Ca₂Ni₄Al₃Ga [C222] was studied in HSE (remark: doubtful: it includes the strain energy of another functional's geometry), where its energy of mixing from CaNi2Ga2 and CaNi2Al2 in the I4/mmm structure equals -0.033 meV/atom.